First-principles data

Formula	Symmetry	Theory	Result	experimental value
tetragonal ordered CsI0.25Br0.75	P4/mmm, tetragonal	r2SCAN+rVV10	D_calc 4.58 g/cm^3; energy above the convex hull of competing phases 9 meV atom⁻¹; cohesive energy of the solid 3.11 eV per atom	-
cubic lutetium oxyfluoride	F-43m, cubic	DFT-r2SCAN	D_calc 9.46 g/cm^3; energy above the convex hull of competing phases 74 meV atom⁻¹; cohesive energy of the solid 6.76 eV per atom	-
tetragonal B2Ir2Zn	I4/mmm, tetragonal	DFT-PBE	D_calc 13.82 g/cm^3; energy above the convex hull of competing phases -67 meV atom⁻¹; cohesive energy of the solid 5.96 eV per atom; total density of states (TDOS) at EF 0.15 per eV per atom	-
Hf2ZrB6	P6/mmm	DFT-r2SCAN	D_calc 9.45 g/cm^3; energy above the convex hull of competing phases 1 meV atom⁻¹; cohesive energy of the solid 7.24 eV per atom; total density of states (TDOS) at EF 0.08 per eV per atom	-
chalcopyrite copper gallium disulfide	-	DFT-r2SCAN	D_calc 4.41 g/cm^3; cohesive energy of the solid 3.87 eV per atom	density = 4.35 g/cm³ (chalcopyrite)
hexagonal As4CsIO6	P6/mmm, hexagonal	vdW-DF3-opt2	D_calc 4.57 g/cm^3; energy above the convex hull of competing phases -47 meV atom⁻¹	-
monoclinic Cu2O2Pb	C2/c, monoclinic	DFT-r2SCAN	D_calc 8.09 g/cm^3; energy above the convex hull of competing phases 11 meV atom⁻¹; cohesive energy of the solid 4.05 eV per atom	-
rhombohedral Au2C2Ti3	R-3m, rhombohedral	r2SCAN+rVV10	D_calc 10.02 g/cm^3; energy above the convex hull of competing phases -2 meV atom⁻¹; cohesive energy of the solid 6.19 eV per atom; total density of states (TDOS) at EF 0.48 per eV per atom	-
antifluorite potassium chloroplatinate	Fm-3m, cubic	r2SCAN+rVV10	D_calc 3.58 g/cm^3; energy above the convex hull of competing phases -145 meV atom⁻¹; cohesive energy of the solid 3.28 eV per atom	density = 3.5 g/cm³ (cubic, 298 K)
orthorhombic Cu4La3Sn4	Immm, orthorhombic	DFT-r2SCAN	D_calc 7.55 g/cm^3; energy above the convex hull of competing phases 7 meV atom⁻¹; cohesive energy of the solid 4.26 eV per atom; total density of states (TDOS) at EF 0.25 per eV per atom	-
orthorhombic Ga2LaPd	Cmcm, orthorhombic	DFT-r2SCAN	D_calc 7.88 g/cm^3; energy above the convex hull of competing phases 53 meV atom⁻¹; cohesive energy of the solid 4.23 eV per atom; total density of states (TDOS) at EF 0.63 per eV per atom	-
TiNbN2	R-3m	DFT-r2SCAN	D_calc 6.94 g/cm^3; energy above the convex hull of competing phases 99 meV atom⁻¹; cohesive energy of the solid 6.71 eV per atom; total density of states (TDOS) at EF 0.41 per eV per atom	-